Calculated properties

r²SCAN+rVV10 gives SnBrCl in Pnma a bulk modulus of 18 GPa.

r2SCAN predicts that the Sr-Ca-Ag compound SrCa2Ag4 in #71 has an elastic constant (C11) of 44.9 GPa, an elastic constant (C12) of 31.2 GPa, an elastic constant (C13) of 27.0 GPa, an elastic constant (C22) of 65.2 GPa, an elastic constant (C23) of 38.7 GPa and an elastic constant (C33) of 70.6 GPa.